{"compound": "Li3NdSb2", "space_group": "P-3m1", "method": "r2SCAN", "elastic tensor component C11 [GPa]": 99.2, "elastic tensor component C12 [GPa]": 17.5, "elastic tensor component C13 [GPa]": 19.8, "elastic tensor component C33 [GPa]": 92.4, "elastic tensor component C44 [GPa]": 35.9, "elastic tensor component C14 [GPa]": -17.1}